Calculations on Ta migration by the vacancy mechanism in ZrO2 (P21/c) (monoclinic, on Zr's site, paired with a vacancy of Zr, charge -3) with r2SCAN meta-GGA yield a ΔE$_{m}$ ([0 0 1] direction) of 3.26 eV, a maximum saddle-point energy of jumps in which the solute moves of 2.31 eV, a diffusion barrier in the (1 0 0) plane (upper limit) of 3.36 eV and an upper limit on E$_{mig}$ for 3D diffusion of 4.16 eV.
Calculations on vacancy-mediated Al diffusion on the Ga sublattice in GaN (3- charge state) with HSE06 hybrid DFT (remark: this method missed its lab check) yield a hopping barrier within the (0 0 1) plane of 2.28 eV.
Calculations on vacancy-mediated As diffusion on the Si sublattice in Si (neutral charge state, unpaired electrons: 1) with RPA+ on r2SCAN's orbitals (remark: The program warned of lost_moment; this method missed its lab check) yield a migration energy for three-dimensional diffusion of 1.06 eV.
Calculations on Al$_{\mathrm{i}}$ diffusion in Ge (1+ charge state) with RPA+ on HSE06's orbitals (remark: HSE06's gap at that k-point is only 0.41 eV in one structure, and the RPA is unsure at small gaps; The program warned of gap_may_close) yield a migration energy for three-dimensional diffusion of 1.11 eV.
With HSE06 hybrid DFT, we obtain for S migration by the vacancy mechanism in GeO2 (P42/mnm) (rutile, on O's site, paired with a vacancy of O, charge 0) a migration barrier in all three dimensions of 3.71 eV and a maximum saddle-point energy of jumps in which the solute moves of 2.04 eV.
Calculations on Cr migration by the interstitial mechanism in InGaAs2 (P-4m2) (ordered zinc-blende, charge +1, unpaired electrons: 5) with r2SCAN meta-GGA yield a barrier to migration along the (0 0 1) plane of 0.38 eV and an upper limit on E$_{mig}$ for 3D diffusion of 0.51 eV.
Calculations on N migration by the vacancy mechanism in SrTiO3 (tetragonal, on O's site, paired with a vacancy of O, charge +1) with HSE06 hybrid DFT (remark: The test that the top is a first-order saddle didn't settle; this method missed its lab check) yield a migration energy for three-dimensional diffusion of 1.45 eV.
Calculations on He$_{\mathrm{i}}$ diffusion in bixbyite In$_{2}$O$_{3}$ (neutral charge state) with r2SCAN meta-GGA yield a migration barrier in all three dimensions of 0.96 eV.
With RPA+ on HSE06's orbitals, we obtain for interstitial vanadium diffusion in InP (3+ charge state, unpaired electrons: 2) (remark: The program warned of excitonic_instability at the lowest form or on the highest hop, so an electronic state may not be the lowest) a migration energy for three-dimensional diffusion of 1.24 eV.
With r2SCAN meta-GGA, we obtain for Mg migration by the interstitial mechanism in Al2O3 (corundum, charge +2) (remark: this method missed its lab check) a migration energy for three-dimensional diffusion of 2.67 eV.
With r2SCAN meta-GGA, we obtain for Au$_{\mathrm{i}}$ diffusion in MgO (1+ charge state) a migration barrier in all three dimensions of 0.41 eV.
With HSE06 on a learned potential's paths, we obtain for Zn$_{\mathrm{i}}$ diffusion in MnO$_{8}$Ta$_{2}$Zn$_{2}$ (C2/c, no. 15) (ion charge: 2, path: the easiest) an E$_{m}$ of 0.87 eV.
With HSE06 hybrid DFT, we obtain for B$_{\mathrm{i}}$ diffusion in SeZn (3+ charge state) (remark: this method missed its lab check) a migration energy for three-dimensional diffusion of 1.19 eV.
Calculations on Cu$_{\mathrm{i}}$ diffusion in anatase O$_{2}$Ti (2+ charge state, unpaired electrons: 1) with HSE06 hybrid DFT yield a migration barrier in all three dimensions of 0.96 eV.
Calculations on F migration by the interstitial mechanism in BN (P63/mmc) (hexagonal, charge -1) with HSE06 hybrid DFT yield a barrier to migration along the (0 0 1) plane of 0.50 eV.
Calculations on Cl$_{\mathrm{i}}$ diffusion in zinc-blende SZn (1+ charge state) with CCSD(T) embedded in RPA+ (remark: In earlier runs, with structures that HSE06 relaxed itself, its barrier was 0.89 eV, so r2SCAN's may not suit this or the later methods; this method missed its lab check) yield a migration energy for three-dimensional diffusion of 0.75 eV.